At the r2SCAN+rVV10 level, ordered SnSe0.25S0.75 (P1, triclinic) shows an energy of mixing from SnS and SnSe in the Cmc21 structure of 4.291 meV/atom.